crystal  symmetry  case  method  α at 532 nm based on the HSE06 electronic structure [per μm]  ion-clamped IPA dielectric constant computed on HSE06 bands  Abbe number ν$_d$ calculated with HSE06 bands
Te3SeO8  P-1  wavelength: 532  HSE06 with independent particles  0  4.45  22.2